DFT results

* CaMgPb2P4 in Ama2: rSCAN (remark: doubtful: it includes the strain energy of another functional's geometry) heat of formation -0.2 eV/atom
* Be2Zn3SSe4 in I-4m2: PET-MAD-S 1.6 (machine-learned potential) heat of formation -0.9 eV/atom
* orthorhombic yttrium nickelate: r²SCAN (remark: doubtful: it includes the strain energy of another functional's geometry) heat of formation -2.6 eV/atom
* double perovskite strontium ferromolybdate in I4/m: WC (remark: doubtful: it includes the strain energy of another functional's geometry) heat of formation -2.5 eV/atom
* Re3Se2Te4 in P-6m2: optB86b-vdW (remark: doubtful: it includes the strain energy of another functional's geometry) heat of formation 0.2 eV/atom
* Mg2LaTaO6 in R-3: GGA-PBEsol heat of formation -3.0 eV/atom
* NbCoNi in Cmcm: LDA heat of formation -0.3 eV/atom
* W2Ru2Cu3Ni in Cm: r²SCAN-L (remark: doubtful: it includes the strain energy of another functional's geometry) heat of formation 0.2 eV/atom
* ordered RhI2.5Br0.5 in Cm: optPBE-vdW heat of formation -0.6 eV/atom
* TiTa3C3Si in R3m: HSE (remark: doubtful: it includes the strain energy of another functional's geometry) heat of formation -0.7 eV/atom
* ordered Ga0.375Al0.625Sb0.875As0.125 in R3m: GGA-PBEsol heat of formation -0.1 eV/atom
* La2CrCo3P4 in P-4m2: GGA-PBEsol heat of formation -1.0 eV/atom